ZrTa4Mo5 (space group P4/mmm) was studied in r2SCAN, where its shear modulus of elasticity equals 58.6 GPa, its modulus of elasticity equals 161 GPa, its ν equals 0.37, its calculated density equals 12.6 g cm⁻³, its bulk modulus equals 214 GPa and its elastic anisotropy index Aᵁ equals 0.69.